At the r2SCAN+rVV10 level, CsAu2Te in R-3m shows a net moment of 0.00 μB/atom. According to PBE, La2MnFeO6 in R-3 has a net moment of 0.70 μB/atom. At the r2SCAN level, MgPb in P-6m2 shows a net moment of 0.00 μB/atom. At the r2SCAN level, TaCo2B4 in P-4m2 shows a net moment of 0.00 μB/atom. According to PBE, Zr₂CeSi₂C in P4/mmm, #123 has a net moment of 0.00 μB/atom. At the r2SCAN level, Sn₃Pt₃Rh₂Mg₈ in Pm3̄m, #221 shows a net moment of 0.00 μB/atom. At the r2SCAN+U level, low quartz (silicon(IV) oxide) shows a net moment of 0.00 μB/atom. At the r2SCAN level, AlInTi₆N₂ in P4/mmm, #123 shows a net moment of 0.09 μB/atom. At the r2SCAN level, Sr2RuSi in P4/nmm shows a net moment of 0.00 μB/atom. At the r2SCAN+rVV10 level, manganese metastannate in R3c, #161 shows a net moment of 0.00 μB/atom. According to PBE, Li₂CsCl₃ in I4/mmm, #139 has a net moment of 0.00 μB/atom. At the r2SCAN+rVV10 level, copper difluoride in Pca2₁, #29 shows a net moment of 0.00 μB/atom. According to r2SCAN, Re₇Lu₃B₂ in R3̄m, #166 has a net moment of 0.00 μB/atom. According to r2SCAN, Ra2FeWO6 in I4/mmm has a net moment of 0.00 μB/atom. At the r2SCAN+U level, Na7Mn2Cl9F2 in Immm shows a net moment of 0.00 μB/atom. At the PBEsol level, MoSrRa₂O₆ in C2/m, #12 shows a net moment of 0.00 μB/atom. At the r2SCAN level, Pb₅Hg in P6̄2m, #189 shows a net moment of 0.00 μB/atom. According to r2SCAN+D4, C₄H₄I₂ in P1̄, #2 has a net moment of 0.00 μB/atom. At the PBE level, BaZnSe₂O₆ in P1̄, #2 shows a net moment of 0.00 μB/atom. At the r2SCAN+U level, double perovskite MnCoY₂O₆ shows a net moment of 0.60 μB/atom. At the PBE level, Al₃Pd₂Er₃Si in P6̄2m, #189 (remark: 4f moments left out) shows a net moment of 0.00 μB/atom. According to r2SCAN+rVV10, TiLa₂N₂S₂ in Fmm2, #42 has a net moment of 0.00 μB/atom. At the r2SCAN+rVV10 level, AlZn₂CuSe₄ in P4̄2c, #112 shows a net moment of 0.00 μB/atom. At the PBE level, V₃TaB₄ in Pmm2, #25 shows a net moment of 0.00 μB/atom.